According to r2SCAN, the (100) surface of Ga3Al2AsSb4 (Imm2) (6.4 Å film) has a surface energy of 0.6 J/m². At the PBE level, the (0 1 0) face of ordered Ga0.75In0.25N (Cm) (5.0 Å film) shows a surface energy of 1.5 J/m². According to PET-OMAD-S (machine-learned potential), the (1 1 0) face of C2 Ti1 V1 (P4/mmm) (16.8 Å film) has a surface energy of 1.6 J/m². According to LDA, the (1 0 0) face of monoclinic GaAlO3 (11.8 Å film) (remark: doubtful: it includes the strain energy of another functional's geometry) has a surface energy of 0.9 J/m².